Simulation summary

formula & space group & system & theory & remark & surface energy γ [J/m2] \\
\hline
yttrium niobate & P2$_1$ & (100) facet, 5.1 Å thick film & GGA-PBE & doubtful: it includes the strain energy of another functional's geometry & 0.87 \\